Simulation summary

Task: estimate the HSE06 result for rhombohedral rubidium thulium indium iodide Rb2TmInI6 (R-3) (remark: 4f levels left out).
Answer: theoretical band gap 3.25 eV

Task: estimate the r2SCAN result for rhombohedral ZnAlAsS (R3m).
Answer: band centre from the valence band top (filled shells, As 4p) -2.26 eV, electrons per atom (filled shells, S 3p) 5.1 and band centre from the valence band top (filled shells, S 3p) -3.54 eV

Task: estimate the r2SCAN result for tetragonal LiHf2Al9 intermetallic (P4/mmm).
Answer: energy of formation -0.31 eV/atom

Task: estimate the r2SCAN result for trigonal lithium gold vanadium oxide Li2AuVO2 (P-3m1).
Answer: sizes of spin moments (with spin-orbit coupling, V) 1.50 μB

Task: estimate the r2SCAN+rVV10 result for monoclinic VSbS4 (C2/m).
Answer: hole density of states mass 5.6 m_e, effective density of valence states at 300 K 3.3e+20 per cm³ and distance to the next valence band of its spin 0.04 eV

Task: estimate the r2SCAN result for TiCoBeGa (F-43m).
Answer: mean electron mass 2.20 m_e

Q: What does r2SCAN give for monoclinic Ba8IrPt2Ag intermetallic (P2/m)?
A: The shear modulus is 9.6 GPa, the Young's modulus is 25.2 GPa, the Poisson ratio is 0.31, the density is 5.54 g/cm³, the hydrostatic bulk modulus is 22.0 GPa and the universal anisotropy index is 0.45.

Task: estimate the r2SCAN result for monoclinic Mg3Zn4Al2 intermetallic (C2/m).
Answer: shear modulus 27.1 GPa, Young's modulus 71.0 GPa, Poisson ratio 0.31, density 4.14 g/cm³, hydrostatic bulk modulus 60.0 GPa and universal anisotropy index 0.67

Q: What does r2SCAN give for tetragonal WRh2Zn intermetallic (P4/mmm)?
A: The states at Fermi level with spin-orbit coupling is 0.50 per eV per atom and the cohesive energy with spin-orbit coupling is 5.23 eV/atom.

Task: estimate the r2SCAN result for tetragonal Sr2Cu4ZnGa3 intermetallic (P-4m2).
Answer: electrons per atom (filled shells, Cu 3d) 9.7, band centre from the Fermi level (filled shells, Cu 3d) -3.19 eV, electrons per atom (filled shells, Zn 3d) 10, band centre from the Fermi level (filled shells, Zn 3d) -7.45 eV, electrons per atom (filled shells, Ga 4s) 1.5 and band centre from the Fermi level (filled shells, Ga 4s) -6.24 eV

Q: What does r2SCAN+rVV10 give for triclinic C13H13AgN2O2S (P-1)?
A: The mean electron mass is 4.70 m_e.

Q: What does r2SCAN give for TbPdTl (P-62m)?
A: The energy of formation is -0.74 eV/atom.

Q: What does r2SCAN+rVV10 give for monoclinic thallium tin sulfide Tl2SnS3 (C2/m)?
A: The mean electron mass is 0.38 m_e.

Task: estimate the r2SCAN result for tetragonal cesium calcium fluoride Cs4Ca3F10 (I4/mmm).
Answer: energy above hull 0.0 meV/atom, cohesive energy 4.68 eV/atom and density 4.18 g/cm³

Task: estimate the r2SCAN+U result for monoclinic calcium manganese ruthenium oxide Ca2MnRuO6 (C2/m).
Answer: site moments (Mn) 3.24 μB and site moments (Ru) -1.45 μB

Task: estimate the HSE06 result for trigonal W2MoTe2Se2S2 (P3m1).
Answer: theoretical band gap 0.17 eV

Q: What does r2SCAN give for monoclinic K3Cu8Te2S4 (C2/m)?
A: The shear modulus is 20.4 GPa, the Young's modulus is 52.9 GPa, the Poisson ratio is 0.29, the density is 4.98 g/cm³, the hydrostatic bulk modulus is 41.0 GPa and the universal anisotropy index is 0.44.

Q: What does r2SCAN give for Sc3AlSi2 (Immm)?
A: The electrons per atom (filled shells, Sc 3d) is 1.9, the band centre from the Fermi level (filled shells, Sc 3d) is -1.83 eV, the electrons per atom (filled shells, Al 3p) is 2.3, the band centre from the Fermi level (filled shells, Al 3p) is -3.51 eV, the electrons per atom (filled shells, Si 3p) is 3.3 and the band centre from the Fermi level (filled shells, Si 3p) is -2.59 eV.

Q: What does r2SCAN give for orthorhombic Ti5Pd4In intermetallic (Pmmm)?
A: The elastic constant (C44) is 74.6 GPa, the elastic constant (C55) is 26.4 GPa and the elastic constant (C66) is 83.0 GPa.

Task: estimate the r2SCAN result for rhombohedral La2Zn15Al2 intermetallic (R-3m).
Answer: plasma frequency 4.01 eV, rms Fermi velocity 7.14 ×10⁵ m/s, resistivity times mean free path 23.3 ×10⁻¹⁶ Ω m², lowest plasma frequency 3.79 eV, highest plasma frequency 4.40 eV and resistivity times mean free path along best axis 20.3 ×10⁻¹⁶ Ω m²

Task: estimate the r2SCAN+U+rVV10 result for monoclinic rubidium manganese bromide Rb2MnBr4 (P21/m).
Answer: mean electron mass 0.44 m_e

Task: estimate the r2SCAN result for rhombohedral BaTi4(PO4)6 (R-3).
Answer: bulk modulus 70 GPa

Q: What does r2SCAN give for Ba4CaCu2O6(CO3) (Amm2) (remark: Its Cu is formally divalent, but has no moment here. Opposed spins weren't tried, and may lie lower and have a far wider gap, so this state and its values may be false)?
A: The electron mass (along b) is 0.68 m_e and the electron mass (along c) is 0.73 m_e.

Task: estimate the r2SCAN result for tetragonal lanthanum palladium oxide La2PdO4 (P4/ncc).
Answer: energy of formation -2.82 eV/atom

Q: What does r2SCAN give for monoclinic calcium zinc germanide CaZn4Ge2 (P2/m)?
A: The states at the Fermi level is 0.20 per eV per atom.

Q: What does r2SCAN give for monoclinic Fe3Ni2Ir4 intermetallic (C2/m)?
A: The nearest neighbours (Fe–Ni) is 2.52 Å and the nearest neighbours (Fe–Ir) is 2.58 Å.

Q: What does r2SCAN+U give for quadruple perovskite DyCu3Fe4O12 (Im-3)?
A: The mean Bader basin volume (Dy) is 12.8 Å³, the mean Bader basin volume (Cu) is 9.1 Å³, the mean Bader basin volume (Fe) is 7.2 Å³ and the mean Bader basin volume (O) is 10.9 Å³.

Q: What does r2SCAN shifted to the HSE06 gap give for RbScHBP2O9 (P-1)?
A: The refractive index at long wavelengths is 1.60, the electronic permittivity is 2.56, the refractive index at 589 nm is 1.61, the birefringence at long wavelengths is 0.019, the birefringence at 589 nm is 0.021 and the Abbe number is 72.

Q: What does r2SCAN give for monoclinic InMo2O7F (P2/c)?
A: The volume is 13.6 Å³/atom.

Task: estimate the r2SCAN result for hexagonal strontium hafnium arsenide SrHf3As4 (P63/mmc).
Answer: mean Bader basin volume (Sr) 19.3 Å³, mean Bader basin volume (Hf) 14.3 Å³ and mean Bader basin volume (As) 28.3 Å³

Q: What does r2SCAN+rVV10 give for monoclinic gadolinium indium bromide GdInBr6 (C2)?
A: The hole mass (at 14° from [101]) is 0.93 m_e, the hole mass (at 12° from [10−1]) is 3.8 m_e and the hole mass (along b) is 9.9 m_e.

Task: estimate the r2SCAN+U shifted to the HSE06 gap result for triclinic rubidium silver iron fluoride RbAg2FeF8 (P-1).
Answer: refractive index at long wavelengths 1.67, electronic permittivity 2.79, refractive index at 589 nm 1.73, birefringence at long wavelengths 0.235, birefringence at 589 nm 0.290 and Abbe number 12